Computed values

K2Cd(CN)4 (Fd-3m); vdW-DF3-opt2; incompressibility 18 GPa
molybdenum borocarbide (Cmcm); optB88-vdW; incompressibility 313 GPa
perovskite KNiF3 (Pm-3m); revPBE+D3; incompressibility 72 GPa [experiment: bulk modulus = 83.41 GPa (perovskite, 298 K, isothermal, ultrasonic pulse)]
stibnite-type bismuth sulfide; r2SCAN, Reuss's bound, as under hydrostatic pressure; incompressibility 24 GPa [experiment: bulk modulus = 36.6 GPa]